NaCs$_{3}$Te (Pm-3m) by SOGGA -> formation energy per atom -0.5 eV atom⁻¹
FeLaF$_{6}$ (Fm-3m), (110) biaxial strain, ε = +1.6% by PBEsol+U -> largest local spin magnetic moment μ$_{spin}$ 4.520 μB
InLa$_{7}$ (Fm-3m) by PET-MAD-S 1.6 (machine-learned potential) -> elastic constant C$_{11}$ 23.89 GPa, elastic constant C$_{12}$ 30.62 GPa, elastic constant C$_{44}$ 14.03 GPa
ZnPbCd$_{2}$Se$_{4}$ (I-42m) by PET-OMAD-S+D3(BJ) (machine-learned potential) -> bulk elastic modulus 48 GPa
AlPb$_{2}$Ir$_{3}$ (P4/mmm) by r²SCAN -> volumetric mass density 16.37 g cm⁻³, nearest-neighbor distance averaged over all atoms 2.776 angstrom, unit cell dimension a 3.073 angstrom, lattice constant c 10.94 angstrom, average distance from the Pb site to its 8 nearest neighbors 2.958 angstrom
AlB$_{3}$N$_{4}$ (P-43m), uniaxially strained by -1.5% along [110] by HSE -> theoretical bandgap energy 4.8 eV
AlCsSe$_{3}$ (Cc) by GGA-PBEsol (remark: without LO-TO splitting) -> highest optical phonon frequency at Γ 396 1/cm
Pd5SnSi (P4/mmm) by vdW-DF -> formation energy per atom -0.5 eV atom⁻¹
NiZnLa$_{2}$O$_{6}$ (R-3), with the lattice vectors of La$_{2}$ZnPtO$_{6}$ by HSE -> theoretical minimum vertical band gap 2.595 eV
Sc$_{2}$N (P-3m1) by LAK -> theoretical bandgap energy 0.0 eV
Nb$_{2}$ZrCN$_{2}$ (Imm2) by PET-OMat-S (machine-learned potential) (remark: without LO-TO splitting) -> highest optical phonon frequency at Γ 625 1/cm
W$_{3}$NiTiHf (R3m) by r²SCAN -> V/N 17 Å³ per atom
Sn$_{3}$In$_{3}$Sr$_{2}$BaH$_{3}$ (R3) by MACE-MPA-0 (machine-learned potential) -> formation energy per atom -0.4 eV atom⁻¹
tetragonal SRO (I4/mcm), biaxially strained by +1% in the (110) plane, cell otherwise fixed by PET-OMat-S (machine-learned potential) -> strain energy 2.907 meV atom⁻¹, mean in-plane stress σ$_{∥}$ (positive = tensile) 3.667 GPa
AlGaAg$_{2}$S$_{4}$ (I-4) by r²SCAN (remark: without LO-TO splitting) -> highest optical phonon frequency at Γ 435 1/cm
ZnCu$_{2}$SiO$_{4}$ (C2/m) by r²SCAN (remark: without LO-TO splitting) -> highest optical phonon frequency at Γ 785 1/cm
AgCuFr$_{2}$SO$_{3}$ (Cm) by HSE -> volumetric mass density 5.083 g cm⁻³, nearest-neighbor distance averaged over all atoms 2.184 angstrom, unit cell dimension a 12.54 angstrom, b lattice parameter 6.115 angstrom, lattice constant c 5.953 angstrom, angle β between the conventional lattice vectors a and c 93.78 deg
Cu$_{2}$Ir$_{3}$La (P6/mmm) by GGA-PBEsol -> bulk elastic modulus 203 GPa
LiNaBF$_{5}$ (C2/c) by PET-MAD-S 1.6 (machine-learned potential) -> isotropic shear modulus μ (Hill approximation) 20.33 GPa, Young's modulus (Voigt–Reuss–Hill average) 50.77 GPa, maximum zone-centre phonon frequency ω$_{max}$ of the modelled cell 1072 1/cm, ν (Hill average) 0.249, longitudinal acoustic velocity (polycrystalline average) 4.927 km/s, polycrystalline transverse sound velocity 2.849 km/s
Pb$_{2}$CuAs$_{3}$ (Cc), biaxially strained by +3% in the (010) plane, cell otherwise fixed by r²SCAN -> density of states within about 0.4 eV of the Fermi energy 0.262 states/eV per atom, strain energy 18.28 meV atom⁻¹, mean in-plane stress σ$_{∥}$ (positive = tensile) 3.277 GPa
RuCrZrMo (P4mm) by OFR2 -> density of states within about 0.2 eV of the Fermi energy 0.488 states/eV per atom, mean carrier speed at the Fermi energy 3.336 10⁵ m/s
Pb3CdSSe3 (Imm2), -0.5% biaxial strain in the (001) plane by HSE -> theoretical bandgap energy 1.3 eV
Pd5Tl (Cmmm) by GGA-PBEsol -> V/N 16 Å³ per atom
Zn$_{2}$AgZr (Fm-3m) by optB88-vdW -> elastic constant C$_{44}$ 63.86 GPa, ν (Hill average) 0.333, longitudinal acoustic velocity (polycrystalline average) 4.477 km/s, polycrystalline transverse sound velocity 2.241 km/s, Debye temperature from elastic constants 293.1 K
Al$_{3}$InGd (I4mm) by r²SCAN (remark: not the ground state; without LO-TO splitting) -> highest optical phonon frequency at Γ 351 1/cm
Cu$_{2}$HgSiS$_{2}$Se$_{2}$ (Fmm2) by TASK -> theoretical bandgap energy 0.8 eV
In$_{3}$Pd$_{2}$ (P-3m1), +2.4% strain along [0001], no Poisson relaxation by HSE -> theoretical bandgap energy 0.0 eV
Al$_{2}$InZr (I-4m2) by GGA-PBEsol -> Debye temperature from elastic constants 448.7 K
Pt2Si (I4/mmm), +2% uniaxial strain along [001] by r²SCAN -> density of states within about 0.2 eV of the Fermi energy 0.230 states/eV per atom, mean carrier speed at the Fermi energy 11.56 10⁵ m/s, ħω_p (directional average) 7.459 eV, basal-plane Drude plasma energy ħω_p 6.270 eV, c-axis unscreened plasma energy 9.395 eV, mean ρ$_{0}$ × λ over crystal directions 11.05 10⁻¹⁶ Ω m²
RuWV$_{4}$ (P4/mmm) by HSE -> V/N 13 Å³ per atom
ScCsS$_{2}$ (R-3m) by r²SCAN -> electron effective mass m* 0.54 m0
CaAl2Si2-type Mg$_{2}$BaAs$_{2}$ (P-3m1) by WC (remark: doubtful: it includes the strain energy of another functional's geometry) -> formation energy per atom -1.0 eV atom⁻¹